Calculated properties

PBEsol ΔSCF on r2SCAN geometries run on TiN(001)/a-Al2O3/TiN(001) stack with 5.2 extra O atoms per nm², added Al atom (bonded to 6 O at 1.89 to 2.11 Å; 2.1 Å into the amorphous Al2O3 from the electrode's outer plane) at Al on N's site (2.1 Å into the amorphous Al2O3 from the electrode's outer plane) in a stack (remark: atoms' shifts narrowly missed their lab check; one small model of the interface; the stack has a lower, rebuilt form; includes a wider rearrangement of the stack; atoms move off their sites; the shift's zero is unsure by a few tenths of an eV; the frozen core made Al's shifts 12% off in test molecules) finished: core-level Al 2p binding-energy shift (relative to the mean line 3 to 5.5 Å from the metal in the amorphous Al2O3 without the defect) = 0.96 eV, initial-state part of the Al 2p shift (relative to the mean line 3 to 5.5 Å from the metal in the amorphous Al2O3 without the defect) = 1.29 eV, final-state (screening) part of the Al 2p shift (relative to the mean line 3 to 5.5 Å from the metal in the amorphous Al2O3 without the defect) = -0.33 eV
r²SCAN run on zincblende zinc monosulfide, Ta(Zn) defect (remark: the spin is unsure) finished: unpaired electrons (charge +3) = 0.0, unpaired electrons (charge +2) = 1, unpaired electrons (charge +1) = 2, unpaired electrons (charge 0) = 3, local moment on the Ta atom (charge +2, in its PAW sphere) = 0.65 μB, local moment on the Ta atom (charge +1, in its PAW sphere) = 1.25 μB
LAK on r2SCAN geometries run on heavily selenium-doped AlSb (F-43m, 1.1×10²¹ dopant atoms/cm³ on 6.25% of the antimony sites), ordered doping with neutral centers, lattice parameters constrained to undoped r2SCAN+rVV10 values, excluding spin-orbit coupling (remark: not checked against measurements; the sampled k-points may miss some valleys) finished: Fermi level above the conduction band edge (undoped host with as many electrons in jellium) = 0.258 eV
B2GP-PLYP-D3(BJ)//ωB97X-D3(BJ) run on gas-phase dissociative ionization e⁻ + B(NMe2) → B + NMe2⁺ (rearranged) + 2 e⁻ (remark: not checked against measurements) finished: thermochemical threshold energy at 0 K = 10.87 eV
RPBE//rev-vdW-DF2 run on H2O* → OH* + H* on acac-precovered Ir(111) (3.1 acac/nm²), 1.61 nm² cell, acac: acetylacetonate (remark: the layer has a lower arrangement that the search missed; the barrier may be too high, as the path starts above the reactants' lowest state; counts from the reactant's rearranged layer; the top may be too high, as its layer is in a higher form than the reactant's; the search may have missed a lower arrangement of the layer; the clean surface's cell may differ in width; the top lies below the separated reactants or products) finished: energy of the transition state less that on the clean surface, both relative to the gas = -0.14 eV
PBEsol on HSE06 geometries run on cubic yttrium sesquioxide (Ia-3), V(O)–Ca(Y) center, charge 0, spin 1/2, on the Y site with 6 O at a mean 2.28 Å, about C1 symmetry, nucleus: O with 4 Y at 2.26 to 2.33 Å, 2.3 Å from the atom with the most spin finished: isotropic ¹⁷O hyperfine coupling a = -8.22 MHz, axial ¹⁷O hyperfine coupling b (A∥ = a + 2b) = -1.38 MHz, quadrupole coupling eQVzz/h of ¹⁷O = -0.98 MHz, net spin on the atom (in its Voronoi cell) = 0.032 electrons
PBEsol ΔSCF on HSE06 geometries run on SiO2 on 4H-SiC(1-100), O atom (bonded to 1 C at 1.45 Å and 1 Si at 1.64 Å with an angle of 124°; 3.1 Å from the defect's centre; 1.1 Å into the amorphous SiO2 from the interface) at interstitial H (charge 0; spin moment 1 μB; 0.1 Å into the 4H-SiC from the interface) in a stack (remark: atoms' shifts narrowly missed their lab check; one small model of the interface) finished: initial-state part of the O 1s shift (relative to the same atom without the defect) = 0.07 eV, final-state (screening) part of the O 1s shift (relative to the same atom without the defect) = 0.03 eV
detailed balance with unit sticking on optB88-vdW//rev-vdW-DF2 run on CH2CCHCCH adsorbed on Al/Cu-terminated η2-CuAl(001) (axes b < c < a) (remark: the same calculation in rev-vdW-DF2 missed its lab check on binding energies) finished: log10 of the desorption rate constant in s⁻¹ (200 °C) = -14.3, log10 of the desorption rate constant in s⁻¹ (300 °C) = -8.4, log10 of the desorption rate constant in s⁻¹ (400 °C) = -4.2
HSE06 on r2SCAN geometries run on a-In–Ga–Zn–O with cation ratio In:Ga:Zn = 4:1:1, O atom (bonded to 1 In, 1 Ga and 2 Zn; 3.02 Å from the defect) at an O vacancy holding one H (charge +1; as H on metal; the missing O was bonded to 2 In, 1 Ga and 1 Zn; nearest metals Ga at 1.6 Å, Zn at 2.1 Å, In at 2.4 Å, In at 2.5 Å and Ga at 3.2 Å) (remark: such values missed their lab check; a learned potential made the glass) finished: quadrupole coupling C_Q of ¹⁷O = 3.37 MHz
rev-vdW-DF2//r2SCAN+rVV10 run on hydroxylated anatase TiO2(001) with 4.7 terminal OH/nm², reaction O-H* + O-Ti(NEt2)3* → (O)2Ti(NEt2)2* + HNEt2 (later ligand exchange; following O-H* + Ti(NEt2)4 → O-Ti(NEt2)3* + HNEt2; the grafted Ti is bonded to one O of the surface), 1.28 nm² supercell (remark: not checked against measurements; may be largely strain) finished: reaction energy (to the separated products) = -0.05 eV, reaction energy (to the adsorbed products, before desorption) = -0.21 eV, desorption energy of the gaseous product = 0.16 eV
r²SCAN run on amorphous In-Zn oxide (In:Zn = 5:1), O atom (bonded to 2 In and 2 Zn; to 3 In and 1 Zn without the defect; 3.54 Å from the defect) at interstitial H (charge -1; as a hydroxyl; nearest metals In at 2.5 Å, In at 2.6 Å, In at 2.6 Å, In at 2.8 Å and In at 2.9 Å) (remark: such values missed their lab check; a learned potential made the glass; it may ionize in a larger cell; metals trap two of the electrons, and in HSE06 such forms are almost never as stable as charge +1; the sign means little, as η is near 1) finished: quadrupole coupling C_Q of ¹⁷O = -3.16 MHz, field-gradient asymmetry η = 0.96
DD-r2SCAN run on aluminium nitride (AlN), As(Al) defect, total magnetic moment 0 μB for q = 0 and 1 μB for q = -1 (remark: one charge is never the lowest (negative U); such values missed their lab check) finished: vertical photoionization energy (electron release from charge -1) = 3.23 eV, vertical emission energy if radiative (hole capture at charge -1) = 3.41 eV